[r2SCAN and r2SCAN+rVV10] strontium silver antimonide (SrAgSb) (space group P6_3/mmc, hexagonal): electronic dielectric constant = 12.9, ionic dielectric constant ε_ion = 10.6, index of refraction (n) = 3.59, double refraction = 0.676, below-bandgap Fresnel reflectance = 0.319, electronic contribution to the polarizability = 16.0 Å³ per formula unit
[DFT (r2SCAN)] Sr6ScRu2O12 (space group C2/m) (remark: may be too low, without LO-TO splitting): max. phonon frequency = 811 cm⁻¹
[PBEsol on HSE06 bands] orthorhombic beryllium silicon nitride, holes in the valence band (remark: Along at least one direction, the mobility isn't converged): effective DOS at 300 K = 8.2 ×10¹⁹ per cm³, modeled Seebeck coefficient at a carrier concentration of 1 × 10¹⁸ cm⁻³ and 300 K = 570 uV/K, PF_max (model, 300 K) = 41 μW/(cm K²), electronic dielectric constant = 4.10, low-frequency dielectric constant ε(0) = 8.3, energy of the highest-frequency phonon mode = 137 meV
[r2SCAN with spin–orbit coupling] thallium silver selenide (TlAgSe) (space group Pnma, orthorhombic), holes in the valence band (remark: The undoped crystal's own electrons and holes change the coefficient by 10 μV/K or more up to 10¹⁸ per cm³ at 600 K and up to 10¹⁹ at 900 K, and the second set's often at heavier doping and lower temperature too. Those values, of which some even have their sign reversed, hang on the gap, and on giving electrons and holes the same relaxation time. r2SCAN usually makes a gap too narrow. HSE06 gives these bands a gap of 0.99 eV): thermoelectric power at 600 K and a carrier density of 1e+18 cm⁻³ = 660 uV/K, thermoelectric power at 600 K and a carrier density of 1e+19 cm⁻³ = 473 uV/K, thermoelectric power at 600 K and a carrier density of 1e+20 cm⁻³ = 282 uV/K, thermoelectric power at 600 K and a carrier density of 1e+21 cm⁻³ = 122 uV/K
[r2SCAN with spin–orbit coupling] CsSbClF3 (space group I-42m), holes: thermoelectric power at 300 K and a carrier density of 1e+18 cm⁻³ = 634 uV/K, thermoelectric power at 300 K and a carrier density of 1e+19 cm⁻³ = 435 uV/K, thermoelectric power at 300 K and a carrier density of 1e+20 cm⁻³ = 237 uV/K, thermoelectric power at 300 K and a carrier density of 1e+21 cm⁻³ = 51 uV/K
[DFT (r2SCAN)] hcp lutetium: rms atomic displacement of lutetium per Cartesian direction at 0 K = 0.035 Å
[DFT (r2SCAN)] KMn(SeO4)2 (space group P-1): constant-volume specific heat capacity at 298 K = 0.582 J/g·K
[HSE06 with spin–orbit coupling] Ca2GaGeN (space group P2_1/m, monoclinic): intrinsic S at 300 K = 361 uV/K, intrinsic S at 600 K = 207 uV/K, intrinsic S at 900 K = 162 uV/K